Simulation summary

Compound, Symmetry, Case, Functional, Remark, Result
TaNbN₂, P6̄m2, -, PET-OMAD-S (machine-learned potential), -, frequency of the lowest Γ-point optical mode (negative values denote imaginary frequencies) 162.4 cm^-1
Bi5Sb3, R3m, -, PBE, -, frequency of the lowest Γ-point optical mode (negative values denote imaginary frequencies) 27.31 cm^-1
cassiterite (SnO₂), -, +2% biaxial strain in the (001) plane, PBEsol, -, frequency of the lowest Γ-point optical mode (negative values denote imaginary frequencies) 120.5 cm^-1
Sc₄InN₅, R3̄m, -, r2SCAN, -, frequency of the lowest Γ-point optical mode (negative values denote imaginary frequencies) 101.6 cm^-1
LiWO3, R-3c, -, r2SCAN+D3(BJ), -, frequency of the lowest Γ-point optical mode (negative values denote imaginary frequencies) -130.6 cm^-1
WMoO₆, P4/nmm, "+1% biaxial strain in the (110) plane, other dimensions held", PET-MAD-S 1.6 (machine-learned potential), -, frequency of the lowest Γ-point optical mode (negative values denote imaginary frequencies) -223.8 cm^-1
InP, -, +3.6% shear strain between [110] and [001], revPBE, -, frequency of the lowest Γ-point optical mode (negative values denote imaginary frequencies) 272.6 cm^-1
GeSi₇, Cm, at 2 GPa, r2SCAN, -, frequency of the lowest Γ-point optical mode (negative values denote imaginary frequencies) 99.34 cm^-1
Ba₂AgSb, Fm3̄m, -, r2SCAN, -, frequency of the lowest Γ-point optical mode (negative values denote imaginary frequencies) 58.19 cm^-1
Cr₄C₃N, Pm3̄m, -, PET-OMat-S (machine-learned potential), not the ground state, frequency of the lowest Γ-point optical mode (negative values denote imaginary frequencies) 19.39 cm^-1
HfZrN₂, P4/mmm, -, SevenNet-0 (machine-learned potential), -, frequency of the lowest Γ-point optical mode (negative values denote imaginary frequencies) -39.77 cm^-1
KYS₂, R3̄m, "+3% biaxial strain in the (0001) plane, other dimensions held", PBE, -, frequency of the lowest Γ-point optical mode (negative values denote imaginary frequencies) 87.90 cm^-1; average ε∞ 4.665; directionally averaged long-wavelength refractive index 2.160; signed birefringence (nε − nω) -0.296
La₂Ag₄MgCd, P4/mmm, -, PET-MAD-S 1.6 (machine-learned potential), -, frequency of the lowest Γ-point optical mode (negative values denote imaginary frequencies) -25.48 cm^-1
Sc₈InGaAl₂N₁₂, P1̄, -1.5% biaxial strain in the (001) plane, PBE, -, frequency of the lowest Γ-point optical mode (negative values denote imaginary frequencies) 126.4 cm^-1
Pt₂NiCu₃, Cm, -, EAM (force field), -, frequency of the lowest Γ-point optical mode (negative values denote imaginary frequencies) 53.33 cm^-1
Fe₃Pd₅, Pmm2, -, EAM (force field), -, frequency of the lowest Γ-point optical mode (negative values denote imaginary frequencies) 82.31 cm^-1